Simulation summary

r2SCAN on r2SCAN+rVV10 geometries gives an unsupported 6-cation-layer ZrO2 (-111) slab cleaved from the monoclinic P21/c phase (bare, doped with 1 Si for Zr per 44 Å² cell, dopants in the outermost cation layer) (remark: not checked against measurements) an energy of solution of silicon from α-cristobalite, releasing monoclinic ZrO2 of 1.013 eV per Si and a vacuum-level offset of the doped film minus that of the undoped film (dopant-side face relative to the opposite face) of 0.70 eV.